LAK on r²SCAN geometries gives a Zn atom (bonded to 5 O at 1.93 to 2.14 Å) in amorphous InGaZnO4 of low density (5.53 g/cm³) (defect-free, quenched sample 6) (remark: such values missed their lab check; a learned potential made the glass) a ⁶⁷Zn quadrupolar coupling constant C_Q of 17.7 MHz.